1. HfO2 (space group Pca21), +3% shear strain between [100] and [010]: PBE0@PBE calculated band-gap energy 6.98 eV [experiment: unstrained HfO2 (phase not stated): band gap 6.0 eV]